DFT results

We ran r2SCAN+rVV10 on VIr$_2$Te$_2$ (space group Pbam) and found that its energy of formation is -0.27 eV/atom.